DFT results

With r²SCAN, we obtain for Sr2CP2BrI (space group Cm) an average volume per atom of 32.0 A^3/atom. Calculations on triclinic copper(II) tungstate with AM05 (remark: not the ground state; doubtful: the run may have ended in a false, metastable or unconverged electronic or spin state) yield a magnetic moment per atom of 0.00 μ_B/atom. Calculations on the Sc-Zr-Zn compound ScZrZn2 (space group Amm2) with r²SCAN yield a D(E) averaged from about 0.2 eV below to about 0.2 eV above EF of 0.851 states/eV per atom, a ⟨vF⟩ of 2.720 10⁵ m/s, a ħω_p (directional average) of 3.245 eV and a (ρλ)_avg over directions of 15.80 10⁻¹⁶ Ω m². With r2SCAN+rVV10, we obtain for the Ba-Pd-Ni-Ga compound BaPdNiGa (space group R3m) a D(E) averaged from about 0.2 eV below to about 0.2 eV above EF of 0.497 states/eV per atom and a ⟨vF⟩ of 4.484 10⁵ m/s. With r²SCAN, we obtain for zinc-blende cadmium sulphide (space group F-43m) (+1.5% [110]/[001] shear strain) a ΔE vs. the undeformed cell of 0.459 meV per atom and a σ_shear of 0.387 GPa. Calculations on the potassium sodium thallium iodide KNaTl2I4 (space group P2/m) (uniaxial strain ε = +1.5% along [100]) with HSE yield a calculated energy band gap of 3.55 eV. With r²SCAN, we obtain for the lanthanum platinum phosphide LaPtP (space group P63/mmc) an average volume per atom of 21.2 A^3/atom. With MS2, we obtain for L12 PtCu3 (under biaxial strain of +2.4% in the (001) plane) a D(E) averaged from about 0.2 eV below to about 0.2 eV above EF of 0.472 states/eV per atom and a ⟨vF⟩ of 5.640 10⁵ m/s.